First-principles data

ScAl2N3 (P63mc) by r²SCAN => hole mass (harmonic mean over directions) 2.127 m_e
aluminum antimonide (F-43m) by PBE => hole mass (harmonic mean over directions) 0.174 m_e; vs expt.: hole mass = 0.4 m_e
ordered Mg0.75Zn0.25F2 (Imm2) by PBEsol (remark: doubtful) => hole mass (harmonic mean over directions) 4.667 m_e
potassium aluminum molybdate (P-3m1), (0001) biaxial strain, ε = +2.4% by PBE (remark: doubtful) => hole mass (harmonic mean over directions) 3.042 m_e
CaH4ZnO4, two-dimensional (2D) nanosheet, isotropic in-plane strain of +0.5% by rev-vdW-DF2 (remark: doubtful) => hole mass (harmonic mean over directions) 1.262 m_e
Ge6SSe2Te3 (C2) by PBE (remark: doubtful: the gap is so narrow that the bands may be inverted) => hole mass (harmonic mean over directions) 0.125 m_e
ordered In0.25Ga0.75Te0.375Se0.625 (P3m1) by LDA (remark: doubtful: the gap is so narrow that the bands may be inverted) => hole mass (harmonic mean over directions) 0.133 m_e
ZnSn3O4 (P4mm), at 3 gigapascals by r²SCAN+rVV10 => hole mass (harmonic mean over directions) 0.991 m_e
InNbC2 (P63mc) by PBEsol => hole mass (harmonic mean over directions) 0.656 m_e
GeBi2Sb2Te7 (P-3m1) by r²SCAN => hole mass (harmonic mean over directions) 0.048 m_e
CsPb2Cl5 (I4/mcm), at 3 gigapascals by PBEsol => hole mass (harmonic mean over directions) 1.502 m_e
Ba3HfTi2O9 (P4mm) by PBEsol (remark: doubtful) => hole mass (harmonic mean over directions) 1.161 m_e